Formula & Symmetry & Functional & Birefringence & Real part of the refractive index \\
\hline
LaAgCdP2 & P3m1 & r2SCAN, of the electrons alone, at long wavelengths & 0.040 & 3.650 \\